First-principles data

mercury(II) cyanamide (HgCN2) (P2_1/c), -1.5% biaxial strain parallel to (001) by LDA => computed minimum direct band gap 2.178 eV